Simulation summary

SevenNet-l3i5+D3(BJ) (machine-learned potential) run on tetragonal BeFeSi (space group I4mm, no. 107) finished: C44 = 76.85 GPa, polycrystalline Poisson's ratio ν (Hill average) = 0.389, polycrystalline longitudinal elastic wave velocity vl = 6.556 km s⁻¹, transverse sound velocity vt of the polycrystalline aggregate = 2.799 km s⁻¹, Debye temperature (elastic) = 446.1 K
r2SCAN run on tetragonal Ca₂Ir₃As₄ (space group P4mm, no. 99) finished: formation energy from the elements = -0.7 eV/atom
r2SCAN run on Lu2Os2O7 (space group Fd-3m) finished: atomic volume = 12 Å³/atom
HSE06 run on orthorhombic ScAl₂GaN₄ (space group Cmmm, no. 65) finished: lattice parameter along the a axis = 5.946 angstrom, b lattice parameter = 8.406 angstrom, length of lattice vector c = 2.997 angstrom, ρ = 4.981 g/cm3, mean nearest-neighbour distance = 2.084 angstrom